Calculated properties

crystal  space group  method  result
AuAg3La  I4mm  DFT (r2SCAN)  per-atom electron population of the occupied Au(5d) states 9.6; occupied Au 5d band center relative to the Fermi level -4.94 eV
In3PdSc3Ge2  P-62m  DFT (r2SCAN)  per-atom electron population of the occupied Sc(3d) states 1.9; occupied Sc 3d band center relative to the Fermi level -2.07 eV; per-atom electron population of the occupied Pd(4d) states 9.3; occupied Pd 4d band center relative to the Fermi level -4.07 eV; per-atom electron population of the occupied In(5s) states 1.0; occupied In 5s band center relative to the Fermi level -6.81 eV
AuAg7F12  Immm  DFT (r2SCAN)  per-atom electron population of the occupied Ag(4d) states 9.7; occupied Ag 4d band center relative to the Fermi level -2.02 eV; per-atom electron population of the occupied Au(5d) states 8.8; occupied Au 5d band center relative to the Fermi level -4.59 eV; per-atom electron population of the occupied F(2p) states 5.6; occupied F 2p band center relative to the Fermi level -4.51 eV
ThPbK2Te4  P2/m  r²SCAN+rVV10  per-atom electron population of the occupied K(3p) states 6.0; occupied K 3p band centre relative to the VBM -13.71 eV; per-atom electron population of the occupied Pb(6s) states 2.0; occupied Pb 6s band centre relative to the VBM -6.98 eV; per-atom electron population of the occupied Pb(6p) states 1.7; per-atom electron population of the occupied Th(6d) states 2.4
ZnZr4Sc5  P4/mmm  DFT (r2SCAN)  per-atom electron population of the occupied Sc(3d) states 1.8; occupied Sc 3d band center relative to the Fermi level -1.12 eV; per-atom electron population of the occupied Zr(4d) states 3.3; occupied Zr 4d band center relative to the Fermi level -1.10 eV; per-atom electron population of the occupied Zn(3d) states 9.9; occupied Zn 3d band center relative to the Fermi level -7.23 eV
NaIrH2Cl8  C2/m  r²SCAN+rVV10  per-atom electron population of the occupied Ir(5d) states 6.8; occupied Ir 5d band centre relative to the VBM -3.82 eV; per-atom electron population of the occupied H(1s) states 0.4; occupied H 1s band centre relative to the VBM -5.64 eV; per-atom electron population of the occupied Cl(3p) states 5.3; occupied Cl 3p band centre relative to the VBM -2.29 eV
FePrSb3  Pbcm  DFT (r2SCAN)  per-atom electron population of the occupied Sb(5p) states 3.5; occupied Sb 5p band center relative to the Fermi level -2.98 eV
Sn2Ga3CoY3  P-62m  DFT (r2SCAN)  per-atom electron population of the occupied Ga(4p) states 2.2; occupied Ga 4p band center relative to the Fermi level -3.34 eV; per-atom electron population of the occupied Sn(5s) states 1.3; occupied Sn 5s band center relative to the Fermi level -7.81 eV; per-atom electron population of the occupied Sn(5p) states 2.9; occupied Sn 5p band center relative to the Fermi level -2.60 eV